the reaction cyclo[C(CH2CH3)(O)CCCCH]* → CH3CH2C(C)(O)CHCC* on Ru(10-15) by harmonic transition-state theory on RPBE//rev-vdW-DF2 (remark: the barrier may be too low, as DFT didn't follow the whole path) → log₁₀ of the forward rate constant kf (s⁻¹) at 200 °C 10.4, log₁₀ of the forward rate constant kf (s⁻¹) at 300 °C 10.9, log₁₀ of the forward rate constant kf (s⁻¹) at 400 °C 11.3, 300 °C reverse rate constant, log10(k/s⁻¹) 1.7